crystal	space group	theory	result
BaAc2Te4	I-42d, No. 122	HSE06 hybrid DFT	calculated band gap 2.21 eV
Y2SnSi2	P4/mbm, No. 127	r2SCAN meta-GGA	density 5.26 g/cm³; cohesive energy 4.87 eV/atom; states at Fermi level 0.41 per eV per atom
Lu2AgCuTe4	P-4, No. 81	r²SCAN+rVV10	static permittivity 17.8
Sr2OsN3	Imm2, No. 44	r²SCAN, from the Fermi surface	mean plasma frequency 3.12 eV